DFT results

monoclinic HfO2 [P21/c], interstitial C, net spin 0 μB at charge 0 and 1 μB at charge -1, in a metastable form at charge -1 / r²SCAN (remark: a lower electronic state was found; one charge is never the lowest (negative U); the host also self-traps holes; from an extrapolated curve; such barriers missed their lab check, and real ones can be far lower) / Marcus capture barrier (hole capture at charge -1): 0.51 eV
silicon, substitutional Mg dopant, spin-polarized, total moment 2 μB at charge state 0 and 1 μB at charge state -1 / r²SCAN (remark: the spin is unsure; the carrier changes its orbital on the way; such barriers missed their lab check, and real ones can be far lower) / Marcus capture barrier (electron capture at charge 0): 0.59 eV / Marcus capture barrier (hole capture at charge -1): 0.28 eV